{"formula": "hexagonal YHfTaB6", "sg": "P6mm, hexagonal", "case": "spin-orbit: if heavy", "xc": "Ziman's formula (on r2SCAN's electron-phonon coupling, with PBEsol's spin-orbit correction)", "r2SCAN phonon-limited temperature coefficient of resistivity α at room temperature with any correction for spin-orbit coupling [% per K]": 0.508}